CH3 on silicon-terminated tetragonal MoSi2(112) with a pre-existing (CH3)3CN coverage of 2.4 per nm², slab cell with a surface area of 1.65 nm² / optB88-vdW//rev-vdW-DF2 (remark: the same calculation in rev-vdW-DF2 missed its lab check on clean surfaces; the clean surface's cell may differ in width) / change in adsorbate binding energy from the clean surface (positive = weakened, negative = strengthened): 0.31 eV
CH3CH2OH adsorbed on the (111) face of rhodium with an existing adlayer of 1.9 acac/nm², 1.57 nm² cell, acac: acetylacetonate / r2SCAN+rVV10//rev-vdW-DF2 (remark: the same calculation in rev-vdW-DF2 missed its lab check on clean surfaces; the slab's lower magnetic state isn't used; the clean surface's cell may differ in width) / change in adsorbate binding energy from the clean surface (positive = weakened, negative = strengthened): -0.17 eV
CHOH adsorbed on Mo(321) precovered with 1.2 PhEt per nm², 1.67 nm² cell, PhEt: ethylbenzene / rev-vdW-DF2 (remark: this method missed its lab check on clean surfaces; the clean surface's cell may differ in width) / change in adsorbate binding energy from the clean surface (positive = weakened, negative = strengthened): -0.03 eV
atomic H adsorbed on Ru(10-15) precovered with 1.2 dmbd per nm², 1.69 nm² cell, dmbd: 2,3-dimethylbutadiene / rev-vdW-DF2 (remark: this method missed its lab check on clean surfaces; the clean surface's cell may differ in width) / change in adsorbate binding energy from the clean surface (positive = weakened, negative = strengthened): -0.03 eV
MoI4 on the CH3-modified Mo3Si(110) slab (silicon termination, initial CH3 surface density 7.4 per nm²), slab cell with a surface area of 1.35 nm² / optB88-vdW//rev-vdW-DF2 (remark: the same calculation in rev-vdW-DF2 missed its lab check on clean surfaces; it may split as it lands; the layer has a lower arrangement that the search missed; it binds differently on the clean surface) / change in adsorbate binding energy from the clean surface (positive = weakened, negative = strengthened): 3.24 eV
Al(N(CH3)2)3 adsorbed on Al-terminated RuAl(100) precovered with 6.2 CO per nm², slab cell with a surface area of 1.61 nm² / optB88-vdW//rev-vdW-DF2 (remark: the same calculation in rev-vdW-DF2 missed its lab check on clean surfaces; an adsorbed state may be short-lived; it binds differently on the clean surface) / change in adsorbate binding energy from the clean surface (positive = weakened, negative = strengthened): 2.08 eV
SiH2I2 adsorbed on (100)-oriented, Co/Si-terminated CoSi after prior adsorption of 5.1 I atoms per nm², slab cell with a surface area of 1.17 nm² / rev-vdW-DF2 (remark: this method missed its lab check on clean surfaces; it may split as it lands; an adsorbate has partly split; an adsorbed state may be short-lived; the search may have missed a lower arrangement of the layer; it binds differently on the clean surface) / change in adsorbate binding energy from the clean surface (positive = weakened, negative = strengthened): 2.12 eV
Al(CH3)2Cl adsorbed on Al/Ni-terminated NiAl(110) precovered with 3.0 Me-amd per nm², 1.64 nm² cell, Me-amd: N,N'-dimethylacetamidinate / RPBE//rev-vdW-DF2 (remark: the same calculation in rev-vdW-DF2 missed its lab check on clean surfaces; the clean surface's cell may differ in width; it binds differently on the clean surface) / change in adsorbate binding energy from the clean surface (positive = weakened, negative = strengthened): 0.57 eV
NbCl5 adsorbed on Si-terminated NbSi2(10-12) precovered with 5.2 I per nm², 1.53 nm² cell / optB88-vdW//rev-vdW-DF2 (remark: the same calculation in rev-vdW-DF2 missed its lab check on clean surfaces; it may split as it lands; the clean surface was searched harder than the layer; it binds differently on the clean surface) / change in adsorbate binding energy from the clean surface (positive = weakened, negative = strengthened): 1.48 eV
Ti(N(CH3)2)3Cp adsorbed on Si-terminated C54-TiSi2(111) precovered with 4.4 I per nm², slab cell with a surface area of 1.82 nm² / RPBE//rev-vdW-DF2 (remark: the same calculation in rev-vdW-DF2 missed its lab check on clean surfaces; it binds differently on the clean surface) / change in adsorbate binding energy from the clean surface (positive = weakened, negative = strengthened): 0.23 eV
CH3 adsorbed on the (211) face of iridium already covered with 1.6 cyclopentadienyl ligands per square nanometer, slab cell with a surface area of 1.82 nm² / rev-vdW-DF2 (remark: this method missed its lab check on clean surfaces; the clean surface's cell may differ in width) / change in adsorbate binding energy from the clean surface (positive = weakened, negative = strengthened): 0.12 eV
SiH2I2 adsorbed on Si-terminated IrSi(011) (axes b < a < c) precovered with 4.4 PF3 per nm², slab cell with a surface area of 1.57 nm² / rev-vdW-DF2 (remark: this method missed its lab check on clean surfaces; an adsorbed state may be short-lived; it may split as it lands; it binds differently on the clean surface) / change in adsorbate binding energy from the clean surface (positive = weakened, negative = strengthened): 0.39 eV
Ni(cyclo[C(CHCH3)CHCHCHCH]) adsorbed on Ni-terminated δ-Ni2Si(100) (axes b < a < c) precovered with 15.3 Si per nm², slab cell with a surface area of 1.05 nm² / r2SCAN+rVV10//rev-vdW-DF2 (remark: the same calculation in rev-vdW-DF2 missed its lab check on clean surfaces; it binds differently on the clean surface) / change in adsorbate binding energy from the clean surface (positive = weakened, negative = strengthened): 0.86 eV
AlH3(N(CH3)3) adsorbed on Al-terminated θ-CuAl2(001) precovered with 1.1 hfac per nm², 1.83 nm² cell, hfac: hexafluoroacetylacetonate / rev-vdW-DF2 (remark: this method missed its lab check on clean surfaces; the clean surface's cell may differ in width) / change in adsorbate binding energy from the clean surface (positive = weakened, negative = strengthened): -0.19 eV
Si2H6 on Si-terminated NiSi2(111) with 15.6 Ni atoms per nm² preadsorbed, slab cell with a surface area of 1.15 nm² / optB88-vdW//rev-vdW-DF2 (remark: the same calculation in rev-vdW-DF2 missed its lab check on clean surfaces; the surface itself rearranges; an adsorbate has partly split; it binds differently on the clean surface) / change in adsorbate binding energy from the clean surface (positive = weakened, negative = strengthened): -1.75 eV
SiH2I on Si-terminated tetragonal WSi2(112) with 14.5 preadsorbed F atoms per nm², slab cell with a surface area of 1.24 nm² / RPBE//rev-vdW-DF2 (remark: the same calculation in rev-vdW-DF2 missed its lab check on clean surfaces; the surface itself rearranges; the layer rearranges into a lower form than its reference; an adsorbed state may be short-lived; the layer has a lower arrangement that the search missed; may include a further rebuilding of the surface) / change in adsorbate binding energy from the clean surface (positive = weakened, negative = strengthened): 1.68 eV
SiH3CH3 adsorbed on Ru/Si-terminated CsCl-type RuSi(110) precovered with 8.2 CH3 per nm², 0.97 nm² cell / RPBE//rev-vdW-DF2 (remark: the same calculation in rev-vdW-DF2 missed its lab check on clean surfaces; the surface itself rearranges; the layer rearranges into a higher form than its reference, and a lower one may exist; it may split as it lands) / change in adsorbate binding energy from the clean surface (positive = weakened, negative = strengthened): 1.82 eV
AlI3_ad on the CoAl(110) facet terminated by both Al and Co in the presence of 14.3 preadsorbed aluminum atoms per nm², slab cell with a surface area of 0.91 nm² / rev-vdW-DF2 (remark: this method missed its lab check on clean surfaces; an adsorbate has partly split; it may split as it lands; a ligand has nearly left the adsorbed molecule) / change in adsorbate binding energy from the clean surface (positive = weakened, negative = strengthened): 0.80 eV
SiH3SiH2SiH2 on the CH3-modified TaSi2(10-12) slab (silicon termination, initial CH3 surface density 7.9 per nm²), slab cell with a surface area of 1.53 nm² / r2SCAN+rVV10//rev-vdW-DF2 (remark: the same calculation in rev-vdW-DF2 missed its lab check on clean surfaces; the surface itself rearranges; the layer rearranges into a higher form than its reference, and a lower one may exist; an adsorbed state may be short-lived; the layer has a lower arrangement that the search missed) / change in adsorbate binding energy from the clean surface (positive = weakened, negative = strengthened): 1.76 eV
PtF6 adsorbed on Si-terminated PtSi(011) (axes b < a < c) carrying 17.7 preadsorbed Pt per nm², slab cell with a surface area of 1.58 nm² / optB88-vdW//rev-vdW-DF2 (remark: the same calculation in rev-vdW-DF2 missed its lab check on clean surfaces; an adsorbed state may be short-lived; it may split as it lands) / change in adsorbate binding energy from the clean surface (positive = weakened, negative = strengthened): 2.58 eV
atomic H adsorbed on Al/Sc-terminated Al3Sc(111) precovered with 3.0 (Cp) per nm², 2.03 nm² cell / RPBE//rev-vdW-DF2 (remark: the same calculation in rev-vdW-DF2 missed its lab check on clean surfaces; the surface itself rearranges; may include a further rebuilding of the surface; the clean surface's cell may differ in width) / change in adsorbate binding energy from the clean surface (positive = weakened, negative = strengthened): 0.09 eV
Ni(iPr-dad)2 adsorbed on Ni/Si-terminated NiSi(111) precovered with 3.9 CH3 per nm², 1.54 nm² cell, iPr-dad: 1,4-diisopropyl-1,4-diazabutadiene / rev-vdW-DF2 (remark: this method missed its lab check on clean surfaces; it binds differently on the clean surface) / change in adsorbate binding energy from the clean surface (positive = weakened, negative = strengthened): 0.96 eV
Al(CH3)2Cl on Al-terminated Al3Ti(110) with 17.1 preadsorbed Al atoms per nm², slab cell with a surface area of 1.4 nm² / r2SCAN+rVV10//rev-vdW-DF2 (remark: the same calculation in rev-vdW-DF2 missed its lab check on clean surfaces; an adsorbate has partly split; an adsorbed state may be short-lived) / change in adsorbate binding energy from the clean surface (positive = weakened, negative = strengthened): 0.20 eV
SiHCl3 adsorbed on Si-terminated CoSi2(111) precovered with 2.7 Me-amd per nm², 1.49 nm² cell, Me-amd: N,N'-dimethylacetamidinate / RPBE//rev-vdW-DF2 (remark: the same calculation in rev-vdW-DF2 missed its lab check on clean surfaces; the layer has a lower arrangement that the search missed; the clean surface's cell may differ in width) / change in adsorbate binding energy from the clean surface (positive = weakened, negative = strengthened): 0.21 eV